Computed values

DFT (PBEsol) gives the (0 1 0) facet of RuYMg (Cmcm) (film thickness 9.1 Å) a mean nearest-neighbour (NN) spacing of 2.749 angstrom, a film thickness (nucleus to nucleus) of 7.780 angstrom and a closest atom–atom distance of 2.517 angstrom.
DFT (LDA) gives a neutral vacant silver site (next to 9 Ag and 3 In) in InAg3 (P-3m1) (36-atom cell, Ag-rich growth conditions) (remark: doubtful: it includes the strain energy of another functional's geometry) a defect formation energy of 1.00 eV.
PET-MAD-S 1.6 (machine-learned potential) predicts that CaLa3Sn2 (P-3m1) has a Debye temperature (elastic) of 191.1 K.
DFT (PBE) predicts that the (1 0 0) facet of Ni2Pt (Immm) (film thickness 4.0 Å) (remark: doubtful) has a DOS within ~0.2 eV of EF of 1.754 states/eV per atom.
revTPSS predicts that substitutional zirconium on the titanium site in Al3Mo3Ti (R3) (1-in-5 replacement) (remark: doubtful: it includes the strain energy of another functional's geometry) has a substitution energy of 0.54 eV.
SevenNet-l3i5 (machine-learned potential) predicts that neutral interstitial oxygen in Bi2LaO4Cl (P4/mmm) (32-site supercell, all Δμ = 0 relative to the elemental phases) has a defect formation energy of 1.22 eV.
DFT (r2SCAN) predicts that the (1 1 0) facet of B1 aluminum nitride (film thickness 10.0 Å) has a mean nearest-neighbour (NN) spacing of 1.957 angstrom, a film thickness (nucleus to nucleus) of 8.475 angstrom and a closest atom–atom distance of 1.916 angstrom.
DFT (PBEsol) predicts that substitutional gallium on the aluminum site (next to 8 Al, 1 Nb and 3 Ti) in Al6NbTi (C2/m) (1-in-18 replacement) has a DOS within ~0.4 eV of EF of 0.317 states/eV per atom.
DFT (PBEsol) gives the (111) surface of L12 Ni3Mn (Pm-3m) (6.1 Å film) a work function φ of 4.95 eV.
RPBE gives the (1 0 0) facet of silica (SiO2) (P2_1) (film thickness 8.7 Å) an electron affinity χ of 2.68 eV. As measured, SiO2 (phase not stated) has an electron affinity of 0.9 eV.
DFT (PBE) predicts that the (0 1 0) facet of SnSi5 (Imm2) (film thickness: 5.9 Å, termination: H) has a valence band maximum below the vacuum level of 4.35 eV.
DFT (PBEsol) predicts that a neutral vacant zinc site (14-fold site) in Zn12Sc (C2/m) (26-atom cell, Zn-rich growth conditions) has a defect formation energy of 0.95 eV.
PET-OMat-S (machine-learned potential) gives AgCu3Hf2Sc2 (I4mm) a bulk elastic modulus of 95 GPa.
DFT (PBEsol) predicts that the (001) surface of TiGeO4 (I41/a) (10.2 Å film) has an electron affinity χ of 4.67 eV.
PBE+D3(BJ) predicts that a 2D sheet of Nb2LiNaBr12 (Pc) (2L) (remark: doubtful) has an electron band mass of 1.72 m0.
DFT (PBEsol) predicts that the (0 0 1) facet of rocksalt barium selenide (film thickness 6.6 Å) has an electron affinity χ of 2.23 eV. In experiments on BaSe (cubic, Fm-3m), the electron affinity is 0.95 eV (298 K).
PW91 predicts that a (010)-oriented film of Al2GaAs3 (around 12 Å thick, {110} surface in the parent cubic setting) has a calculated direct band gap of 1.435 eV.
PET-OMat-S (machine-learned potential) gives Hg3MgGe2Se8 (C2) a G_Hill of 15.21 GPa, an E_Hill of 38.43 GPa, a highest Gamma-point phonon wavenumber of the calculated cell of 276.7 cm-1, an energy of mixing ΔE_mix (reference states: Hg2GeSe4 and Mg2GeSe4, both in space group I-4) of -0.108 meV/atom, a Poisson's ratio (Hill) of 0.263 and a longitudinal wave speed cL in a polycrystal of 2.819 km s⁻¹.
DFT (PBEsol) gives substitutional strontium on the lutetium site in LuH3O3 (P6_3) (1-in-4 replacement) (remark: doubtful: the moment doesn't fit the electron count, so bands are partly filled on this k-mesh) a total spin magnetic moment of the cell of 0.706 Bohr magnetons and a maximum local spin moment of 0.060 Bohr magnetons.
DFT (PBEsol) predicts that SnGeSi4O12 (C222) has an electron band mass of 0.79 m0.
DFT (r2SCAN) gives the (100) surface of Si3C2Ge (I-4m2) (4.9 Å film) (remark: doubtful) a DOS within ~0.2 eV of EF of 0.285 states/eV per atom.
DFT (PBEsol) predicts that the (110) surface of Li2PdGa (F-43m) (8.5 Å film) has a surface formation energy of 1.07 J/m^2.
PBE+D3(BJ) predicts that a sheet of ScSbTe3 (P2/m) (2 layers) has a valence band maximum below the vacuum level of 5.16 eV.
DFT (LDA) gives Zn4Se2TeS (I-42m) a bulk elastic modulus of 70 GPa.